Simulation summary

[AM05] Co3CuAl4 (P2/m): calculated band gap = 0.00 eV
[HSE] GaAl3In6P10 (Pm): calculated band gap = 1.92 eV
[r²SCAN] ZrHf3O (Pm-3m): calculated band gap = 0.00 eV
[HISS] CuIrTi4, (110)-oriented slab, film thickness ~8 Å: calculated band gap = 0.00 eV
[HSE12s] Pt2La3Ge4(0 1 0) surface (C2/m), film thickness 4.3 Å: calculated band gap = 0.00 eV
[HISS] SnAgAu4(1 0 0) surface (C2/m), film thickness 9.6 Å: calculated band gap = 0.00 eV
[rev-vdW-DF2] Sn6As2PSe6 (C2/m): calculated band gap = 0.00 eV
[MS0] PdTa2(0 0 1) surface (Fmmm), film thickness 12.8 Å: calculated band gap = 0.00 eV